Simulation summary

TaZnAl2 (I4/mmm) by r2SCAN meta-GGA -> B_0 142 GPa
ZrFe2SiP (I4mm) by r2SCAN meta-GGA -> B_0 143 GPa
Sr2Zn2O2SeS (P3m1) by r2SCAN meta-GGA -> B_0 66 GPa
C8H3Cl2CuNO4 (P21/c) by r2SCAN+rVV10 -> B_0 25 GPa
SmIr4B4 (P42/n) by r2SCAN meta-GGA -> B_0 249 GPa
HfGeTe3 (Pnma) by r2SCAN+rVV10 -> B_0 22 GPa
SrAgGe (P-6m2) by r2SCAN meta-GGA -> B_0 47 GPa
Ba3Hf2O7 (I4/mmm) by r2SCAN meta-GGA -> B_0 135 GPa
Y3Mg2Ni2 (Cmmm) by r2SCAN meta-GGA -> B_0 57 GPa
SrScPt2Ga2 (P-3m1) by r2SCAN meta-GGA -> B_0 87 GPa
SrBiAs (P21/m) by r2SCAN+rVV10 -> B_0 38 GPa
La2Rh3PtGa4 (P-4m2) by r2SCAN meta-GGA -> B_0 127 GPa
BaZn2GaGe (I4mm) by r2SCAN meta-GGA -> B_0 57 GPa
YNiRuGa2 (I-4m2) by r2SCAN meta-GGA -> B_0 123 GPa
Ca3Rh2Zn9 (Immm) by r2SCAN meta-GGA -> B_0 70 GPa
La3Co2Sn3 (C2/m) by r2SCAN meta-GGA -> B_0 63 GPa
VB3 (Amm2) by r2SCAN meta-GGA -> B_0 286 GPa
Ni5MnSe8 (F-43m) by r2SCAN meta-GGA -> B_0 78 GPa
V2Ni9Sb (P4/mmm) by r2SCAN meta-GGA -> B_0 210 GPa
Ti5Fe4Zn (P4/mmm) by r2SCAN meta-GGA -> B_0 150 GPa
CaPd3F9 (Cc) by r2SCAN meta-GGA -> B_0 42 GPa
calcium superoxide (P2/m) by r2SCAN+rVV10 -> B_0 40 GPa
La2Al2Se (R-3m) by r2SCAN+rVV10 -> B_0 67 GPa
Y5Ag2 (C2/c) by r2SCAN meta-GGA -> B_0 49 GPa
MgMnRh4Ga2 (P4/mmm) by r2SCAN meta-GGA -> B_0 186 GPa
MgMnPtO6 (P-31c) by r2SCAN meta-GGA -> B_0 202 GPa
NiPdP (P-62m) by r2SCAN meta-GGA -> B_0 188 GPa
Ba2RhPdGe (P4/nmm) by r2SCAN meta-GGA -> B_0 41 GPa
MnFeGa (Pnma) by r2SCAN meta-GGA -> B_0 125 GPa
Pd2PtAgB (P4/mmm) by r2SCAN meta-GGA -> B_0 174 GPa
cubic double perovskite Ba2ZnUO6 by r2SCAN meta-GGA -> B_0 122 GPa
BaDy2MnO5 (Pnma) by r2SCAN+U -> B_0 135 GPa